{"formula": "gas-phase reaction Mo(C2Me2)(CO)5 → Mo(CO)5 + butyne", "case": "C2Me2: 2-butyne, butyne: 2-butyne", "xc": "ωB97M-V//PBE0-D3(BJ)", "remark": "this method missed its lab check", "bond strength as the dissociation enthalpy at T = 298 K [kJ/mol]": 107.5, "reaction Gibbs free energy at 298 K and 1 bar [kJ/mol]": 59, "reaction Gibbs free energy at 500 K and 1 bar [kJ/mol]": 25, "reaction Gibbs free energy at 700 K and 1 bar [kJ/mol]": -8}
{"formula": "amorphous In-Ga-Zn oxide (In:Ga:Zn = 2:1:3)", "case": "In atom (bonded to 5 O; 3.68 Å from the defect) at an O vacancy (charge +2; the missing O was bonded to 2 In and 1 Zn; nearest metals Zn at 2.1 Å, In at 2.2 Å, In at 2.3 Å, In at 3.3 Å and Zn at 3.5 Å)", "xc": "HSE06 on r2SCAN geometries", "remark": "such values missed their lab check, which had only other elements; a learned potential made the glass", "indium-115 quadrupolar coupling C_Q [MHz]": 104}
{"formula": "a-HfO2 (6.7 OH/nm²)", "case": "methoxo(methyl)bis(methylcyclopentadienyl)hafnium adsorbed on a full inhibitor layer of butylphosphonic acid (bound by BuPO3H2 + OH* → PC4H10O3* + H2O; 3.3 per nm²), less one molecule per cell,, supercell area of 1.19 nm²", "xc": "r2SCAN+rVV10", "remark": "one patch of a glass that a learned potential made", "shortest C–H distance between the molecule and an inhibitor (C in the molecule, H in the inhibitor) [Å]": 2.13, "h(Hf) of the precursor above the uppermost heavy atom of the unperturbed layer [Å]": -0.2, "Bader charge of the adsorbate [e]": 0.04}
{"formula": "the gas-phase reaction Al(N(CH3)2)2(MeCp) → Al(MeCp) + CH3N(CH3)N(CH3)CH3", "xc": "rev-vdW-DF2//PBE0-D3(BJ)", "remark": "not checked against measurements", "enthalpy change for the reaction at 298 K [kJ/mol]": 239.4}
{"formula": "gaseous Ru(EtCp)Me", "case": "name: (ethylcyclopentadienyl)(methyl)ruthenium", "xc": "r2SCAN-D4//ωB97X-D3(BJ)", "remark": "not checked against measurements", "vertical IE [eV]": 6.91, "adiabatic IE [eV]": 6.57, "electron affinity (vertical) [eV]": 0.26}
{"formula": "CpMo(CO)2(allyl)/O2 thermal ALD process for Mo on Mo(321)", "case": "doses: 10 Pa for 2 s then 100 Pa for 10 s, with 5 s purges", "xc": "a mean-field microkinetic model on RPBE//rev-vdW-DF2 (worse than guessing on published processes)", "remark": "this model missed its lab check; every site acts as a step edge in the model; the precursor already loosens a ligand as it lands; the model has no sink for the precursor's carbon, so any that stays limits growth; saturation is unsure, as dense layers rebuild the surface; etching; that may be false, as this functional puts deposition too far uphill; etching may be this functional's error", "net growth per cycle of molybdenum at a deposition temperature of 400 °C [atoms/nm²]": -0.98}
{"formula": "gaseous ZnCl(NEtMe)", "case": "name: chloro(ethylmethylamido)zinc", "xc": "ωB97M-V//ωB97X-D3(BJ)", "remark": "not checked against measurements", "vertical IE [eV]": 7.99, "adiabatic IE [eV]": 7.78, "adiabatic electron affinity (AEA) [eV]": 0.50, "vertical detachment energy of the anion [eV]": 1.82}
{"formula": "gaseous SF2Cl", "case": "name: chlorodifluorosulfur", "xc": "binary-encounter-Bethe (BEB) theory on Hartree-Fock orbitals with an ωB97M-V threshold", "remark": "not checked against measurements", "total ionisation cross section σ_ion for 100 eV electrons [Å²]": 7.59, "total ionisation cross section σ_ion for 200 eV electrons [Å²]": 6.42, "total ionisation cross section σ_ion for 500 eV electrons [Å²]": 3.97, "total ionisation cross section σ_ion for 1000 eV electrons [Å²]": 2.46}
{"formula": "free-standing ZrO2 slab (parent phase: polar orthorhombic Pca21, orientation: (110), cation layers: 8)", "case": "top and bottom surfaces each with 5 adsorbed H2O per 37 Å² cell, polar direction c", "xc": "r2SCAN+rVV10", "remark": "not checked against measurements", "effective coordination number (ECoN) of cation layer 1, counted from the surface (average of the two surfaces)": 6.8, "effective coordination number (ECoN) of cation layer 2, counted from the surface (average of the two surfaces)": 6.5, "effective coordination number (ECoN) of cation layer 3, counted from the surface (average of the two surfaces)": 6.75, "effective coordination number (ECoN) of cation layer 4, counted from the surface (average of the two surfaces)": 6.7}
{"formula": "AlH3F* + TaF4* → TaHF4* + AlH2F* step on the (110) surface of Al3Ta with Al termination", "xc": "harmonic transition-state theory on RPBE//rev-vdW-DF2", "remark": "the saddle is mainly another motion than the bond's breaking", "common logarithm of the rate constant of the forward reaction in s⁻¹ per site, at 200 °C and unit coverages": 9.9, "common logarithm of the rate constant of the forward reaction in s⁻¹ per site, at 300 °C and unit coverages": 10.5, "common logarithm of the rate constant of the forward reaction in s⁻¹ per site, at 400 °C and unit coverages": 11.0, "log10 kb (s⁻¹ per site, unit coverages) at 300 °C": 9.3}
{"formula": "free-standing ZrO2 slab (parent phase: polar orthorhombic Pca21, orientation: (001), cation layers: 6)", "case": "polar c axis, 1×2 cell, 2 OH⁻ on the P+ face and 2 H⁺ on the P− face, 1 Sr_Zr + 1 V_O per 53 Å² cell, Sr in the outermost cation layer of the P− face", "xc": "LDA on r2SCAN+rVV10 geometries", "remark": "the same calculation in r2SCAN+rVV10 missed its lab check", "segregation energy from the film's middle (negative if favorable) [eV per Sr]": -1.571}
{"formula": "a regular Ge-Ge bond near the interface of GeO2 on Ge(001)", "case": "1.1 Å into the Ge from interface 1, at a site bonded to 3 Ge + 1 O", "xc": "DFT-HSE06", "remark": "one site in one model", "total spin moment in charge state 0 [μ_B]": 0.00, "closest Ge–Ge distance across the vacancy at charge 0 [Å]": 2.51}
{"formula": "Sr-doped monoclinic ZrO2 (P21/c) with Sr on 3.12% of cation sites and charge-compensating vacancies on 1.56% of O sites", "case": "fully relaxed Zr31SrO63 supercell, one special quasi-random structure", "xc": "r2SCAN+rVV10", "remark": "not checked against measurements", "E − E_Pca2_1 [meV per formula unit]": -22.3}
{"formula": "amorphous Si3N4 film surface with NH2 and NH site densities of 4.3 and 4.3 nm⁻², respectively", "case": "tricarbonyl(trimethylenemethane)ruthenium adsorbed on a full inhibitor layer of acetylacetone (enol) (bound by Hacac + NH2* → C5H7O2* + NH3; 3.4 per nm²), 1.16 nm² periodic slab, gas held at 10 Pa", "xc": "transition-state theory on ωB97M-V//r2SCAN+rVV10", "remark": "not checked against measurements; one patch of a glass that a learned potential made; the slab has a lower form; with estimated vibrations", "log10(equilibrium coverage) of the molecularly adsorbed species at 250 °C, as a fraction of sites and with reactions neglected": -9.4}
{"formula": "nucleophilic attack by F⁻(aq) on the SiON model cluster Si(NH2)2(OH)-OSiH3 with rupture of the Si–O bond", "case": "with 3 extra explicit water molecules and 1 M etchant, via an associative route", "xc": "B3LYP-D4/C-PCM", "remark": "this method missed its lab check", "free energy difference at 25 °C between the two points that fix the ωB97M-V barrier (upper minus lower) [kJ/mol]": 78.0}
{"formula": "rhombohedral germanium telluride", "case": "Rh_{Ge}", "xc": "DFT-HSE06", "remark": "this charge state isn't settled", "nearest-neighbour Rh–Te distance, charge state +1 [Å]": 2.67, "displacement of Rh from the lattice site in charge state +1 [Å]": 0.30, "nearest-neighbour Rh–Ge distance, charge state -1 [Å]": 2.39, "displacement of Rh from the lattice site in charge state -1 [Å]": 2.77, "nearest-neighbour Rh–Ge distance, charge state -2 [Å]": 2.44, "displacement of Rh from the lattice site in charge state -2 [Å]": 2.73}